GGA-PBE run on monoclinic SnCO4 in No. 5 finished: ΔEf = -1.26 eV atom⁻¹
DFT-LDA run on rhombohedral yttrium monochloride (YCl) in No. 166 (remark: doubtful: it includes the strain energy of another functional's geometry) finished: ΔEf = -1.65 eV atom⁻¹
r²SCAN run on rhombohedral Ga3In2Sb5 in No. 160 finished: ΔEf = -0.21 eV atom⁻¹
GGA-PBEsol run on tetragonal PdFeCo3Ni3 in No. 99 finished: ΔEf = 0.01 eV atom⁻¹